Relaxed structures from a DFT study of these cases:
- an O vacancy with added H and F near the interface of orthorhombic Hf0.5Zr0.5O2(100) on amorphous SiO2
- an O vacancy near the interface of orthorhombic Hf0.5Zr0.5O2(100) on amorphous SiO2

They can include metastable forms and reference structures, such as a clean host or a free molecule. Learned potentials proposed many of the starting structures, and made any amorphous part.

A periodic cell (FHHf25O173Si37Zr25, charge +2), relaxed in r2SCAN:
262
Lattice="11.3069 0 0 0.0483 11.343 0 0 0 25.8547" pbc="T T T"
O 11.154 10.288 0.016
O 6.711 1.079 0.137
O 2.847 6.015 0.131
O 4.923 7.667 0.208
O 7.243 8.848 0.246
O 9.285 1.889 0.27
O 0.314 6.776 0.289
O 2.417 10.921 0.349
O 4.857 4.117 0.39
Zr 2.41 1.844 0.924
Zr 9.095 4.12 0.91
Hf 1.071 4.968 0.886
Hf 3.532 9.296 1.002
Zr 11.273 8.61 1.147
Zr 6.811 10.705 1.237
Hf 5.903 2.78 1.331
Zr 4.623 5.851 1.252
Hf 10.449 0.618 1.407
Hf 8.214 7.402 1.371
O 8.777 10.744 1.728
O 4.241 1.601 1.763
O 10.9 3.7 1.806
O 6.571 6.205 1.842
O 1.841 8.453 1.856
O 0.916 1.104 2.443
O 7.675 3.333 2.411
O 2.02 3.424 2.427
O 5.309 10.101 2.385
O 9.896 7.937 2.53
O 3.209 5.601 2.645
O 8.879 5.618 2.571
O 4.145 7.937 2.64
O 6.477 1.035 2.732
O 11.026 10.241 2.663
O 0.69 6.141 2.927
O 5.28 4.024 3.005
O 7.472 8.671 2.962
O 2.995 10.748 3.016
O 9.771 1.63 3.097
Zr 4.583 0.52 3.583
Zr 0.249 2.871 3.582
Zr 7.042 5.125 3.618
Zr 2.401 7.341 3.576
Zr 9.246 9.713 3.679
Hf 5.632 8.605 3.928
Hf 1.24 10.901 3.946
Hf 7.938 1.829 3.992
Hf 3.421 4.094 3.989
Hf 10.289 6.318 3.98
O 3.486 2.001 4.453
O 10.319 4.26 4.507
O 5.809 6.54 4.469
O 1.236 8.813 4.486
O 8.078 11.117 4.516
O 0.499 1.298 5.014
O 9.561 8.11 5.038
O 5.056 10.353 5.011
O 7.287 3.574 5.057
O 2.746 5.831 5.106
O 1.662 3.576 5.216
O 8.448 5.852 5.22
O 10.692 10.405 5.247
O 6.169 1.318 5.343
O 3.94 8.1 5.262
O 4.678 4.268 5.731
O 0.164 6.545 5.713
O 6.949 8.825 5.671
O 2.463 11.097 5.71
O 9.155 2.041 5.755
Zr 2.304 1.813 6.24
Zr 4.574 6.36 6.25
Zr 0.061 8.659 6.227
Zr 9.097 4.106 6.269
Zr 6.843 10.899 6.264
Hf 10.357 0.647 6.565
Hf 5.871 2.895 6.646
Hf 1.349 5.163 6.609
Hf 8.113 7.45 6.566
Hf 3.648 9.696 6.583
O 6.417 6.264 7.144
O 1.919 8.564 7.111
O 4.12 1.812 7.211
O 10.935 4.01 7.167
O 8.665 10.872 7.168
O 0.802 1.161 7.583
O 9.879 7.992 7.631
O 5.386 10.257 7.641
O 7.62 3.47 7.74
O 3.137 5.658 7.674
O 11.034 10.245 7.808
O 1.983 3.403 7.897
O 8.787 5.715 7.859
O 4.26 8.006 7.897
O 6.512 1.192 7.999
O 7.5 8.591 8.342
O 9.754 1.793 8.432
O 0.758 6.291 8.358
O 3.051 10.849 8.371
O 5.268 3.981 8.493
Zr 2.466 7.492 8.84
Zr 4.715 0.659 8.947
Zr 0.158 2.893 8.899
Zr 6.954 5.269 8.921
Zr 9.215 9.786 8.868
Hf 1.197 10.893 9.119
Hf 3.412 4.045 9.202
Hf 10.188 6.517 9.158
Hf 7.917 1.949 9.339
Hf 5.696 8.728 9.286
O 1.207 8.834 9.642
O 5.659 6.621 9.76
O 10.492 4.455 9.925
O 3.546 1.976 10.037
O 8.29 11.305 9.989
O 0.655 1.285 10.112
O 2.797 5.841 10.217
O 9.568 8.221 10.234
O 5.183 10.499 10.234
O 8.451 5.99 10.414
O 10.704 10.467 10.351
O 1.681 3.55 10.543
O 7.311 3.743 10.461
O 6.247 1.465 10.686
O 3.9 8.298 10.658
O 11.321 6.685 10.996
O 6.98 8.927 10.991
O 9.197 2.268 11.148
O 2.181 10.9 11.129
O 4.604 4.266 11.168
Zr 0.113 8.78 11.445
Zr 9.117 4.311 11.51
Hf 1.202 5.253 11.483
Zr 4.42 6.553 11.517
Zr 2.158 1.59 11.557
Hf 9.957 0.455 11.684
Zr 6.735 10.916 11.695
H 4.014 4.055 11.917
Hf 8.21 7.557 11.87
Hf 6.123 2.941 12.156
O 6.364 6.296 12.186
O 1.788 8.367 12.317
Hf 3.262 9.676 12.37
F 0.281 1.469 12.555
O 11.019 4.171 12.55
O 8.452 11.123 12.609
O 2.602 5.905 12.812
O 9.865 8.239 12.867
O 3.458 0.803 12.978
O 8.82 5.794 13.012
O 10.942 10.399 12.97
O 5.196 10.295 13.127
O 6.102 1.196 13.189
O 7.634 3.71 13.292
O 1.984 3.305 13.352
O 4.59 3.304 13.445
O 4.591 7.509 13.383
O 7.273 8.175 13.592
Si 6.13 7.076 13.663
Si 4.809 0.41 13.832
Si 0.475 3.816 13.935
Si 10.29 9.326 14.028
Si 7.946 5.077 14.209
O 2.705 9.825 14.278
Si 3.322 3.463 14.397
Si 2.299 6.009 14.464
O 0.818 5.276 14.567
O 6.58 5.859 14.672
O 11.075 2.688 14.769
O 0.256 8.716 14.796
O 3.332 4.929 15.072
O 9.145 9.61 15.122
Si 1.806 8.906 15.241
O 2.379 7.377 15.252
O 4.761 0.601 15.445
O 2.947 2.361 15.502
O 8.887 4.946 15.502
O 0.364 0.303 15.934
Si 11.095 1.797 16.13
Si 4.15 1.775 16.425
O 9.542 1.639 16.524
O 9.512 7.366 16.468
O 5.143 3.066 16.552
Si 9.16 8.954 16.629
O 1.693 9.532 16.743
Si 9.471 5.784 16.793
Si 0.479 10.534 17.149
O 0.605 2.682 17.211
O 10.877 5.075 17.167
O 7.554 3.051 17.384
O 7.731 9.133 17.407
O 10.376 9.736 17.376
Si 6.083 3.524 17.801
O 3.673 1.365 17.913
Si 8.779 2.139 17.856
Si 11.165 3.792 18.136
O 8.624 5.539 18.118
O 6.096 5.101 18.186
O 0.682 0.074 18.482
O 8.235 0.849 18.637
O 9.83 3.046 18.703
Si 7.055 8.894 18.895
Si 7.335 5.784 19.031
O 5.593 2.668 19.077
O 5.447 9.039 19.186
O 7.305 7.359 19.285
Si 4.26 1.809 19.388
O 0.777 4.241 19.356
O 1.291 6.854 19.657
O 0.635 9.364 19.933
O 7.786 9.928 19.897
Si 8.476 0.012 19.996
Si 0.318 10.931 19.975
O 4.685 0.482 20.171
O 10.076 11.14 20.265
O 3.31 2.651 20.409
Si 1.199 5.401 20.371
O 3.098 8.668 20.434
O 7.501 5.05 20.453
Si 1.552 8.204 20.523
Si 4.699 8.755 20.619
O 2.664 5.109 20.955
O 1.065 0.406 21.098
O 7.933 0.901 21.204
O 5.109 4.35 21.191
O 5.228 7.401 21.341
Si 3.599 3.905 21.435
O 0.184 5.495 21.636
Si 6.602 4.597 21.716
O 5.075 9.887 21.724
Si 4.695 0.112 21.753
O 0.998 7.95 22.034
O 7.218 3.234 22.296
O 3.28 0.373 22.43
Si 7.234 1.636 22.421
Si 1.707 0.633 22.545
O 5.753 1.016 22.575
Si 0.421 6.622 22.783
O 6.503 5.737 22.867
Si 5.478 6.993 22.889
O 3.412 3.669 23.035
O 1.418 2.122 23.12
O 4.086 6.678 23.643
O 10.372 6.763 23.647
O 6.186 8.197 23.74
O 1.188 10.921 23.651
O 8.105 1.36 23.77
O 1.59 6.232 23.819
Si 2.519 2.844 24.104
Si 2.807 6.947 24.624
O 3.31 1.734 24.962
O 2.638 8.476 25.134
Si 10.166 6.445 25.233
Si 5.872 8.681 25.225
Si 1.109 11.111 25.234
Si 7.916 1.902 25.252
O 1.86 3.584 25.454
O 10.662 4.792 25.485
O 7.423 3.406 25.612
O 5.196 10.11 25.601
O 0.574 1.238 25.767
O 8.621 5.902 25.8
O 9.662 7.993 25.827

A periodic cell (FHHf25O173Si37Zr25), relaxed in r2SCAN:
262
Lattice="11.3069 0 0 0.0483 11.343 0 0 0 25.8547" pbc="T T T"
O 11.166 10.283 0.018
O 6.716 1.084 0.122
O 2.857 6.019 0.13
O 4.929 7.672 0.224
O 7.254 8.856 0.245
O 9.296 1.89 0.259
O 0.334 6.79 0.28
O 2.426 10.931 0.348
O 4.874 4.138 0.361
Zr 2.406 1.853 0.939
Zr 9.1 4.13 0.92
Hf 1.083 4.984 0.92
Hf 3.545 9.321 1.044
Zr 11.284 8.614 1.165
Zr 6.824 10.717 1.246
Hf 5.902 2.795 1.319
Zr 4.63 5.851 1.271
Hf 10.454 0.623 1.417
Hf 8.222 7.411 1.379
O 4.246 1.615 1.746
O 8.788 10.753 1.714
O 10.903 3.707 1.804
O 6.582 6.215 1.83
O 1.852 8.457 1.851
O 0.927 1.11 2.442
O 7.674 3.339 2.392
O 2.014 3.436 2.409
O 5.312 10.104 2.378
O 9.903 7.942 2.535
O 3.189 5.61 2.637
O 8.881 5.628 2.569
O 6.479 1.044 2.702
O 4.146 7.942 2.652
O 11.03 10.25 2.665
O 0.686 6.149 2.914
O 5.274 4.058 2.965
O 7.478 8.683 2.951
O 3.002 10.745 2.994
O 9.779 1.64 3.083
Zr 4.594 0.535 3.592
Zr 0.252 2.88 3.597
Zr 7.047 5.141 3.627
Zr 2.406 7.352 3.604
Zr 9.26 9.715 3.702
Hf 5.643 8.612 3.942
Hf 7.942 1.836 3.985
Hf 3.416 4.109 3.995
Hf 10.293 6.324 4
Hf 1.252 10.908 3.961
O 3.471 2.017 4.406
O 10.32 4.263 4.495
O 5.819 6.553 4.452
O 1.237 8.822 4.478
O 8.078 11.124 4.484
O 0.498 1.311 5.016
O 7.288 3.58 5.029
O 9.56 8.118 5.038
O 5.056 10.362 5.001
O 2.742 5.845 5.107
O 1.662 3.594 5.203
O 8.459 5.855 5.223
O 6.168 1.324 5.272
O 3.947 8.102 5.261
O 10.71 10.411 5.25
O 9.156 2.039 5.733
O 4.678 4.284 5.687
O 0.17 6.554 5.702
O 6.954 8.834 5.658
O 2.469 11.11 5.689
Zr 2.309 1.838 6.254
Zr 9.101 4.109 6.289
Zr 4.566 6.37 6.274
Zr 0.061 8.667 6.26
Zr 6.844 10.924 6.258
Hf 10.364 0.658 6.59
Hf 5.874 2.903 6.612
Hf 1.358 5.178 6.647
Hf 8.102 7.458 6.587
Hf 3.645 9.708 6.594
O 4.149 1.767 7.099
O 6.414 6.264 7.119
O 1.92 8.562 7.098
O 8.681 10.849 7.117
O 10.929 4.034 7.169
O 0.831 1.172 7.597
O 9.875 7.995 7.624
O 5.4 10.262 7.625
O 7.629 3.469 7.7
O 3.147 5.689 7.684
O 11.037 10.266 7.829
O 6.532 1.202 7.898
O 1.978 3.444 7.878
O 8.768 5.722 7.874
O 4.262 8.027 7.898
O 0.748 6.331 8.345
O 7.487 8.586 8.333
O 3.045 10.811 8.337
O 9.765 1.794 8.393
O 5.267 3.971 8.394
Zr 4.746 0.655 8.907
Zr 0.193 2.896 8.93
Zr 6.926 5.263 8.936
Zr 2.478 7.522 8.876
Zr 9.186 9.798 8.876
Hf 10.184 6.513 9.176
Hf 1.219 10.928 9.153
Hf 7.913 1.948 9.308
Hf 3.457 4.051 9.269
Hf 5.688 8.731 9.326
O 1.193 8.863 9.647
O 3.428 1.941 9.741
O 5.679 6.654 9.738
O 10.528 4.479 9.937
O 8.156 11.282 9.851
O 0.609 1.295 10.161
O 2.723 5.876 10.211
O 9.553 8.224 10.223
O 5.15 10.505 10.237
O 7.328 3.728 10.393
O 8.446 5.986 10.43
O 10.663 10.493 10.374
O 1.702 3.54 10.541
O 6.17 1.496 10.558
O 3.885 8.256 10.67
O 4.635 4.401 11.011
O 11.314 6.708 11.007
O 6.99 8.96 10.999
O 9.248 2.264 11.068
O 2.258 10.92 11.085
Zr 0.088 8.79 11.44
Zr 9.056 4.289 11.524
Hf 1.173 5.232 11.469
Zr 4.396 6.442 11.527
Zr 2.332 1.607 11.569
Hf 10.12 0.546 11.715
Zr 6.74 11.001 11.65
H 4.051 2.342 11.86
Hf 8.186 7.565 11.879
Hf 5.827 3.038 12.04
O 6.375 6.316 12.177
O 1.742 8.447 12.347
Hf 3.275 9.687 12.419
O 11.015 4.119 12.542
O 8.493 11.246 12.49
F 0.444 1.473 12.615
O 2.487 5.952 12.85
O 9.842 8.282 12.874
O 8.833 5.8 13.026
O 10.946 10.441 13.016
O 3.354 0.577 13.11
O 5.984 1.222 13.084
O 5.251 10.256 13.141
O 7.584 3.731 13.197
O 2.038 3.337 13.38
O 4.562 7.442 13.402
O 7.255 8.167 13.611
O 4.758 3.53 13.679
Si 6.112 7.063 13.662
Si 4.812 0.366 13.832
Si 0.497 3.782 13.917
Si 10.271 9.359 14.034
Si 7.909 5.042 14.165
Si 3.373 3.547 14.43
O 2.743 9.736 14.36
Si 2.199 6.01 14.496
O 0.736 5.24 14.595
O 6.577 5.855 14.673
O 11.084 2.651 14.75
O 0.211 8.761 14.851
O 9.109 9.636 15.123
O 3.233 4.977 15.165
O 2.256 7.345 15.342
Si 1.769 8.893 15.295
O 4.823 0.598 15.454
O 3.003 2.384 15.497
O 8.838 4.901 15.49
O 0.337 0.292 15.955
Si 11.104 1.801 16.122
Si 4.191 1.775 16.407
O 9.461 7.352 16.437
O 9.552 1.671 16.537
O 5.185 3.057 16.596
Si 9.123 8.943 16.607
Si 9.431 5.763 16.75
O 1.647 9.531 16.804
O 0.62 2.698 17.196
O 10.845 5.08 17.156
Si 0.422 10.527 17.169
O 7.694 9.121 17.398
O 10.323 9.718 17.393
O 7.581 3.048 17.477
Si 6.098 3.509 17.848
O 3.693 1.366 17.903
Si 8.822 2.14 17.892
Si 11.182 3.81 18.117
O 8.609 5.543 18.105
O 6.087 5.088 18.232
O 0.575 0.101 18.498
O 8.323 0.825 18.662
O 9.876 3.048 18.735
Si 7.043 8.886 18.889
Si 7.34 5.781 19.037
O 5.607 2.646 19.122
O 5.44 9.036 19.201
O 0.807 4.277 19.325
O 7.299 7.356 19.293
Si 4.257 1.799 19.384
O 1.324 6.875 19.664
O 0.683 9.387 19.92
O 7.779 9.915 19.892
Si 0.301 10.937 20.002
Si 8.536 11.328 20.025
O 4.654 0.464 20.173
O 3.317 2.651 20.413
Si 1.224 5.416 20.363
O 10.066 11.07 20.38
O 7.522 5.062 20.468
Si 1.568 8.22 20.538
O 3.116 8.677 20.491
Si 4.719 8.761 20.648
O 2.686 5.114 20.947
O 1.063 0.431 21.101
O 7.901 0.884 21.205
O 5.123 4.35 21.204
Si 3.61 3.905 21.439
O 5.255 7.407 21.361
O 0.208 5.506 21.628
Si 6.616 4.603 21.724
O 5.11 9.9 21.741
Si 4.689 0.119 21.759
O 0.971 7.973 22.031
O 7.241 3.237 22.289
O 3.272 0.354 22.436
Si 7.228 1.64 22.425
Si 1.704 0.644 22.556
O 5.731 1.052 22.569
Si 0.429 6.632 22.786
O 6.518 5.737 22.88
Si 5.493 6.994 22.912
O 3.412 3.674 23.036
O 1.424 2.137 23.119
O 10.38 6.758 23.647
O 4.099 6.677 23.651
O 1.178 10.932 23.654
O 8.104 1.357 23.764
O 1.614 6.257 23.804
O 6.196 8.199 23.757
Si 2.521 2.855 24.118
Si 2.82 6.963 24.64
O 3.31 1.738 24.959
O 2.658 8.493 25.134
Si 10.18 6.451 25.243
Si 5.874 8.687 25.245
Si 1.115 11.113 25.243
Si 7.926 1.906 25.251
O 1.864 3.595 25.46
O 10.677 4.804 25.494
O 7.436 3.413 25.593
O 5.201 10.118 25.603
O 0.577 1.242 25.765
O 8.631 5.909 25.797
O 9.674 7.997 25.83

A periodic cell (FHHf25O173Si37Zr25, charge +1, net moment 1 μB), relaxed in r2SCAN:
262
Lattice="11.3069 0 0 0.0483 11.343 0 0 0 25.8547" pbc="T T T"
O 11.165 10.284 0.015
O 6.72 1.08 0.137
O 2.857 6.014 0.136
O 4.931 7.666 0.216
O 7.252 8.849 0.243
O 9.295 1.892 0.272
O 0.328 6.782 0.287
O 4.867 4.122 0.383
O 2.426 10.923 0.351
Zr 2.412 1.847 0.932
Zr 9.102 4.124 0.92
Hf 1.082 4.976 0.908
Hf 3.542 9.305 1.024
Zr 11.283 8.611 1.157
Zr 6.821 10.706 1.244
Hf 5.906 2.785 1.334
Zr 4.632 5.849 1.264
Hf 10.455 0.619 1.413
Hf 8.221 7.406 1.375
O 8.786 10.747 1.723
O 4.247 1.604 1.758
O 10.907 3.7 1.808
O 6.581 6.208 1.841
O 1.851 8.452 1.855
O 0.925 1.103 2.439
O 7.68 3.332 2.41
O 2.023 3.424 2.427
O 5.314 10.097 2.383
O 9.903 7.938 2.532
O 3.204 5.599 2.641
O 8.886 5.619 2.569
O 4.151 7.934 2.649
O 6.479 1.035 2.728
O 11.031 10.243 2.664
O 0.693 6.142 2.918
O 5.283 4.037 2.992
O 7.479 8.677 2.956
O 3.004 10.744 3.003
O 9.778 1.631 3.094
Zr 4.592 0.52 3.59
Zr 0.254 2.872 3.591
Zr 7.051 5.128 3.627
Zr 2.411 7.341 3.592
Zr 9.255 9.712 3.692
Hf 5.643 8.604 3.94
Hf 1.25 10.899 3.95
Hf 7.943 1.83 3.997
Hf 3.426 4.099 3.996
Hf 10.295 6.321 3.986
O 3.496 2.006 4.442
O 10.327 4.263 4.505
O 5.821 6.541 4.468
O 1.244 8.816 4.48
O 8.085 11.119 4.509
O 0.506 1.298 5.006
O 9.567 8.111 5.038
O 5.065 10.354 5.009
O 7.292 3.575 5.052
O 2.753 5.833 5.103
O 1.67 3.576 5.213
O 8.457 5.852 5.216
O 10.705 10.404 5.245
O 6.172 1.319 5.332
O 3.952 8.097 5.266
O 9.161 2.043 5.745
O 4.685 4.269 5.72
O 0.179 6.551 5.696
O 6.958 8.825 5.667
O 2.481 11.101 5.694
Zr 2.314 1.813 6.244
Zr 0.068 8.66 6.239
Zr 9.101 4.111 6.278
Zr 4.59 6.358 6.271
Zr 6.847 10.908 6.274
Hf 10.36 0.651 6.571
Hf 1.355 5.168 6.616
Hf 8.111 7.448 6.581
Hf 3.659 9.7 6.591
Hf 5.869 2.893 6.652
O 6.433 6.258 7.149
O 1.928 8.584 7.104
O 4.126 1.8 7.204
O 10.942 4.011 7.162
O 8.674 10.868 7.152
O 0.817 1.156 7.567
O 9.88 8.002 7.627
O 5.402 10.252 7.641
O 7.614 3.473 7.728
O 3.141 5.657 7.662
O 8.821 5.707 7.849
O 11.039 10.249 7.805
O 1.983 3.405 7.896
O 4.263 8.003 7.889
O 6.528 1.195 7.985
O 0.759 6.335 8.318
O 7.501 8.591 8.338
O 9.767 1.79 8.408
O 3.065 10.85 8.359
O 5.258 3.967 8.473
Zr 2.47 7.491 8.844
Zr 0.158 2.889 8.899
Zr 6.998 5.229 8.949
Zr 9.214 9.8 8.873
Zr 4.75 0.648 8.957
Hf 1.214 10.891 9.109
Hf 3.421 4.025 9.207
Hf 10.195 6.546 9.168
Hf 5.702 8.693 9.3
Hf 7.927 1.993 9.366
O 1.22 8.845 9.634
O 5.644 6.598 9.758
O 3.567 1.948 10.031
O 10.699 4.539 9.966
O 8.304 11.305 9.992
O 0.669 1.28 10.091
O 2.768 5.821 10.188
O 9.555 8.249 10.234
O 5.163 10.471 10.24
O 10.717 10.477 10.344
O 8.45 6.016 10.396
O 7.147 3.738 10.513
O 1.728 3.495 10.552
O 3.875 8.276 10.646
O 6.243 1.431 10.68
O 0.032 6.763 10.972
O 6.969 8.916 10.986
O 9.2 2.246 11.119
O 2.179 10.891 11.121
O 4.549 4.251 11.192
Hf 1.102 5.209 11.39
Zr 0.128 8.803 11.444
Zr 9.079 4.263 11.465
Zr 4.381 6.525 11.509
Zr 2.161 1.58 11.551
Hf 9.94 0.44 11.678
Zr 6.729 10.906 11.692
H 3.928 4.039 11.911
Hf 8.213 7.548 11.875
Hf 6.099 2.945 12.168
O 6.327 6.29 12.176
O 1.786 8.398 12.341
Hf 3.272 9.678 12.371
F 0.266 1.476 12.524
O 11.008 4.184 12.568
O 8.446 11.101 12.612
O 2.491 5.885 12.782
O 9.864 8.257 12.865
O 3.457 0.768 12.974
O 8.776 5.825 12.996
O 10.94 10.421 12.981
O 5.202 10.277 13.142
O 6.106 1.172 13.185
O 7.606 3.706 13.313
O 1.962 3.263 13.375
O 4.552 7.49 13.373
O 4.565 3.261 13.466
Si 6.101 7.071 13.646
O 7.237 8.179 13.58
Si 4.814 0.399 13.83
Si 0.459 3.803 13.94
Si 10.282 9.342 14.024
Si 7.93 5.088 14.188
O 2.719 9.823 14.291
Si 3.297 3.454 14.402
Si 2.253 5.991 14.435
O 0.8 5.228 14.638
O 6.561 5.866 14.668
O 11.044 2.668 14.764
O 0.243 8.742 14.807
O 3.327 4.938 15.034
O 9.136 9.618 15.126
O 2.344 7.36 15.229
Si 1.803 8.899 15.228
O 4.758 0.607 15.445
O 2.932 2.37 15.535
O 8.874 4.965 15.489
O 0.365 0.301 15.939
Si 11.082 1.79 16.126
Si 4.149 1.777 16.425
O 9.534 1.615 16.543
O 9.517 7.376 16.476
O 5.138 3.071 16.557
Si 9.163 8.962 16.628
O 1.696 9.517 16.741
Si 9.46 5.79 16.779
Si 0.489 10.525 17.143
O 0.584 2.679 17.214
O 10.857 5.077 17.176
O 7.553 3.067 17.376
O 7.734 9.138 17.415
O 10.377 9.744 17.382
Si 6.081 3.535 17.796
O 3.691 1.36 17.92
Si 8.765 2.142 17.858
Si 11.149 3.793 18.135
O 8.609 5.552 18.108
O 6.085 5.112 18.187
O 0.715 0.057 18.482
O 8.191 0.87 18.651
O 9.816 3.046 18.71
Si 7.055 8.899 18.898
Si 7.329 5.791 19.026
O 5.602 2.683 19.081
O 5.447 9.046 19.192
O 7.299 7.364 19.296
Si 4.276 1.813 19.388
O 0.763 4.242 19.357
O 1.287 6.856 19.662
O 7.785 9.932 19.904
Si 8.468 0.02 19.993
O 0.619 9.362 19.955
Si 0.32 10.933 19.97
O 4.715 0.492 20.177
O 10.075 11.161 20.223
O 3.318 2.648 20.41
O 7.497 5.051 20.446
Si 1.195 5.399 20.37
O 3.094 8.673 20.431
Si 1.549 8.204 20.529
Si 4.695 8.759 20.623
O 2.663 5.104 20.944
O 1.05 0.409 21.105
O 7.945 0.889 21.224
O 5.106 4.355 21.198
O 5.224 7.406 21.346
Si 3.597 3.904 21.436
O 0.19 5.493 21.643
Si 6.602 4.6 21.712
O 5.067 9.891 21.729
Si 4.7 0.12 21.757
O 1.007 7.946 22.042
O 7.22 3.234 22.285
O 3.278 0.39 22.413
Si 7.239 1.637 22.43
Si 1.705 0.64 22.547
O 5.758 1.015 22.588
Si 0.431 6.619 22.793
O 6.511 5.743 22.861
Si 5.48 6.996 22.894
O 3.404 3.67 23.035
O 1.413 2.128 23.122
O 4.094 6.672 23.648
O 10.381 6.762 23.652
O 6.186 8.2 23.743
O 1.201 10.923 23.654
O 8.114 1.372 23.775
O 1.604 6.23 23.822
Si 2.514 2.847 24.112
Si 2.816 6.949 24.635
O 3.307 1.732 24.958
O 2.651 8.48 25.136
Si 10.176 6.447 25.242
Si 5.875 8.682 25.233
Si 1.119 11.11 25.239
Si 7.925 1.906 25.261
O 1.864 3.587 25.461
O 10.673 4.797 25.495
O 7.431 3.411 25.613
O 5.201 10.112 25.603
O 0.579 1.237 25.766
O 8.629 5.904 25.8
O 9.672 7.994 25.831
